Formula; Symmetry; Functional; EC − EF at the n-type doping limit [eV]; p-type doping limit above the VBM [eV]
TaTmO4; P2/c, No. 13; the study of doping limits (r2SCAN, against HSE06's band edges); 0.49; 1.16